When TiSi [P21] is calculated with DFT-r2SCAN, the volume per atom is 14.9 Å^3/atom.
We ran DFT-r2SCAN on AlScTh [P4mm] and found that its volume per atom is 24.1 Å^3/atom.
When In<sub>4</sub>SSe<sub>3</sub>Sn [Pa-3] is calculated with r2SCAN+rVV10, the volume per atom is 28.0 Å^3/atom.
When Cs2UO4 [I4/mmm] is calculated with DFT-r2SCAN, the volume per atom is 20.7 Å^3/atom.